{"formula": "free-standing HfO₂ slab (parent phase: polar orthorhombic Pca21, orientation: (001), cation layers: 6)", "case": "polar axis along c, uptake of 1 NH₃ per face per 26 Å² cell, face polarity as cut", "xc": "r²SCAN+rVV10", "remark": "not checked against measurements; the film left that phase as it relaxed, and what it became depends on the search; sensitive to the arrangement of H; the k-mesh can miss a band edge", "IP of the P+ surface [eV]": 5.38, "ionisation energy I of the surface with negative bound charge [eV]": 5.38, "electron affinity E_vac − EC on the side with positive bound polarization charge [eV]": 1.35, "electron affinity χ of the negatively poled surface [eV]": 1.36, "theoretical energy gap (counting any surface states) [eV]": 4.02}